Relaxed structures from a DFT study of one N2 molecule in amorphous MgAl2O4

They can include metastable forms, forms that only their symmetry keeps from distorting, and reference structures, such as a clean host or a free molecule. Many lattices were held, and may come from another functional. Learned potentials proposed many of the starting structures, and made any amorphous part.

A cell of the film with one added N2 (30 Al, 15 Mg, 2 N and 60 O atoms), relaxed in r2SCAN+rVV10:
107
Lattice="10.2753 0.0118 -0.1929 0.0118 10.4758 -0.1255 -0.1924 -0.1262 10.6715" pbc="T T T"
O 2.894 1.368 -0.051
O 5.116 3.656 -0.055
Mg 9.874 3.955 0.121
O 1.727 3.624 0.214
O 7.978 4.625 0.235
O 10.181 1.76 0.372
Al 5.542 7.924 0.398
O 3.789 8.238 0.442
O 7.191 1.958 0.518
O 9.946 8.72 0.588
Mg 2.771 9.923 0.671
Al 6.648 3.61 0.824
Al 2.016 5.286 0.831
O 1.774 7.053 0.894
Al 8.316 9.212 1.194
O 6.451 9.328 1.266
N 4.807 0.592 1.395
Al 1.998 2.221 1.385
O 0.363 5.155 1.747
Mg 10.184 7.176 1.804
Al 3.409 7.242 1.952
O 8.13 7.584 1.974
O 1.812 0.461 2.077
O 5.243 7.142 2.104
O 3.298 5.407 2.157
O 3.437 2.712 2.293
O 8.343 0.161 2.423
N 4.437 0.41 2.438
Mg 10.098 1.009 2.373
O 6.229 4.165 2.542
Al 4.358 4.08 2.825
O 0.911 2.691 2.933
Al 6.686 7.577 2.977
O 2.52 8.291 3.065
Al 6.784 0.041 3.188
Al 0.434 4.349 3.284
Al 1.917 9.897 3.376
O 0.27 10.163 3.816
O 6.12 1.444 3.927
O 9.159 4.458 3.948
Al 7.387 4.608 3.918
O 6.391 9.047 3.911
O -0.044 7.147 3.979
Mg 2.766 2.13 4.15
O 7.278 6.4 4.286
O 4.216 3.625 4.565
O 2.928 0.194 4.67
O 1.406 4.979 4.678
Mg 1.769 7.24 4.675
Al 8.895 7.074 4.87
Al 10.038 9.631 5.16
Al 5.697 2.469 5.29
O 6.736 3.949 5.416
O 3.503 7.739 5.544
O 8.589 8.683 5.487
Al 0.022 4.698 5.824
Mg 6.533 8.914 5.812
O 1.904 2.506 5.949
O 1.254 8.822 5.919
Al 3.154 9.556 5.886
Mg 2.929 4.42 5.99
O 9.705 0.629 6.24
O 9.495 3.349 6.332
O 9.418 6.124 6.322
O 6.967 1.539 6.606
O 4.508 1.923 6.564
Mg 6.229 5.419 6.613
O 4.809 9.726 6.638
Al 0.346 2.079 6.737
Al 4.167 7.126 7.018
O 4.292 5.376 7.106
O 6.006 7.364 7.058
Al 2.877 1.855 7.324
O 1.315 4.93 7.293
Al 5.617 0.712 7.387
Mg 7.863 3.161 7.379
O 2.545 0.101 7.516
Al 8.51 0.376 7.579
O 7.123 9.774 7.603
Mg 1.24 8.959 7.852
Al 0.014 5.921 8.101
O 7.056 4.732 8.2
O 1.071 2.196 8.341
O 3.132 7.771 8.27
Al 6.687 8.259 8.446
O 9.83 9.872 8.356
O 3.268 3.17 8.577
O 8.477 1.761 8.698
Mg 3.805 9.611 8.694
O 0.462 7.397 8.924
Al 1.549 3.94 8.99
O 4.966 0.939 9.089
O 10.098 4.698 9.118
Mg 4.399 4.966 9.183
O 8.059 7.345 9.171
Al 9.442 8.563 9.534
O 5.477 8.859 9.538
Mg 0.923 0.703 9.616
Al 7.316 5.668 9.647
O 1.87 9.343 9.696
O 2.529 5.509 9.773
Al 3.999 2.226 9.906
Al 2.187 7.414 9.86
O 5.722 6.32 10.077
O 8.03 9.971 10.202
Al 8.429 1.228 10.358
Mg 6.116 0.06 10.523

A cell of the film (30 Al, 15 Mg and 60 O atoms), relaxed in r2SCAN+rVV10:
105
Lattice="10.2753 0.0118 -0.1929 0.0118 10.4758 -0.1255 -0.1924 -0.1262 10.6715" pbc="T T T"
O 5.118 3.687 -0.094
Mg 6.169 0.285 -0.028
O 3.035 1.396 0.014
O 1.725 3.529 0.227
Mg 9.912 3.892 0.182
O 8.021 4.646 0.268
O 10.089 1.661 0.362
Al 5.617 7.72 0.426
O 3.874 8.041 0.427
O 7.153 2.033 0.48
O 9.809 8.554 0.69
Al 6.633 3.667 0.804
Al 2.019 5.214 0.756
O 1.804 6.992 0.783
Mg 3.381 10.065 0.777
Al 8.311 9.332 1.171
O 7.168 8.028 1.413
Al 2.116 2.166 1.504
O 5.257 10.329 1.478
O 0.401 5.202 1.741
Al 3.338 7.158 1.934
O 1.884 0.364 1.979
O 3.24 5.31 2.11
Mg 0.372 7.244 2.07
O 5.074 7.053 2.273
O 8.044 0.155 2.447
Mg 9.971 1.06 2.376
O 3.538 2.608 2.42
O 6.231 4.194 2.515
O 0.801 2.693 2.761
Al 4.355 4.079 2.857
Al 6.269 0.181 3.027
Al 6.463 7.671 3.033
O 2.26 8.121 3.005
Al 0.46 4.326 3.244
Al 1.871 9.841 3.277
O 10.141 7.248 3.747
Al 7.406 4.676 3.835
O 0.229 10.18 3.778
O 9.176 4.476 3.922
O 6.279 9.154 3.895
O 5.699 1.505 4.002
O 7.345 6.491 4.087
Mg 3.561 1.789 4.268
O 3.044 10.414 4.416
O 4.3 3.751 4.617
O 1.384 5.003 4.659
Mg 1.716 7.172 4.734
Al 8.886 7.051 4.891
Al 10.035 9.568 5.126
Al 5.767 2.601 5.372
O 6.813 4.072 5.365
O 3.509 7.667 5.53
O 8.571 8.651 5.506
Al 0.013 4.623 5.792
Mg 6.574 8.963 5.791
O 1.923 2.391 5.913
O 1.227 8.751 5.94
Al 3.195 9.459 5.867
Mg 2.925 4.335 5.962
O 9.748 0.497 6.331
O 9.528 3.243 6.281
O 9.453 6.076 6.31
O 4.426 1.875 6.464
O 6.863 1.7 6.56
O 4.858 9.7 6.633
Al 0.386 1.981 6.723
Mg 6.274 5.397 6.679
Al 4.216 7.073 6.996
O 4.332 5.329 7.111
O 6.052 7.361 7.074
Al 5.618 0.74 7.333
Al 2.85 1.78 7.326
O 1.326 4.828 7.265
Mg 7.954 3.099 7.401
O 2.588 0.007 7.467
O 7.172 9.793 7.59
Al 8.682 0.199 7.734
Mg 1.317 8.972 7.903
Al 0.088 5.846 8.094
O 7.164 4.675 8.191
O 3.209 7.739 8.254
O 1.093 2.061 8.361
O 3.273 3.113 8.542
Al 6.731 8.289 8.477
O 9.895 9.756 8.574
O 8.476 1.67 8.662
Mg 3.891 9.572 8.678
O 0.558 7.331 8.924
O 4.984 0.928 9.043
Al 1.562 3.834 8.989
Mg 4.384 4.929 9.15
O 8.1 7.301 9.153
O -0.151 4.614 9.312
Al 7.367 5.62 9.626
Al 9.551 8.327 9.598
O 2.537 5.424 9.725
O 5.565 8.822 9.668
O 2.079 9.339 9.798
Mg 1.019 0.635 9.861
Al 4.046 2.232 9.882
Al 2.33 7.414 9.866
O 5.741 6.196 10.031
Al 8.346 1.232 10.337
O 7.864 10.004 10.288
